| Crystal | Space group | Case | Functional | Result |
|---|---|---|---|---|
| Ta2Pd | P4/nmm | at 2 GPa | optB86b-vdW | electronic DOS in a window of about ±0.2 eV centered on the Fermi energy 0.806 states/eV per atom |
| Sc2RuPd intermetallic | No. 123 | constrained to the Sc2RuNi lattice | r²SCAN | ρλ product along [001] 14.67 10⁻¹⁶ Ω m² |